With MACE-MPA-0 (machine-learned potential), we obtain for Ti3Co3Ge2Si (space group P-6) (+1.5% biaxial strain in the (10-10) plane) an E_strain of 4.622 meV per atom and an average of the two in-plane principal stresses (tension taken as positive) of 3.564 GPa.
With LDA, we obtain for Hg6S3SeTe2 (space group No. 156) (remark: doubtful) a ΔH_f of -0.20 eV atom⁻¹.